Simulation summary

compound	symmetry	theory	mean bond length at the Ga site for 5-fold coordination [Å]
Al3GaSi2O10	Pnn2	r2SCAN	1.962